First-principles data

zinc-blende gallium arsenide, Ga vacancy complexed with Se incorporated on the As sublattice, charge -1, spin 1/2, about Cs symmetry, nucleus: As with 4 Ga at 2.45 to 2.49 Å, 4.17 Å from the atom with the most spin, mean of 2 alike | DD-PBE0 on HSE06 geometries (remark: probably depends on the cell's size; the isotropic part lacks core polarization) | ⁷⁵As isotropic hyperfine coupling constant a_iso 14.5 MHz | ⁷⁵As anisotropic hyperfine constant b (A∥ = a + 2b) 15.9 MHz